{"compound": "ScTaIr2", "space_group": "Cmmm", "method": "mBEEF", "cell volume per atom [A^3/atom]": 16}
{"compound": "FeCo4Ge3", "space_group": "P4/mmm", "method": "HSE06", "cell volume per atom [A^3/atom]": 12}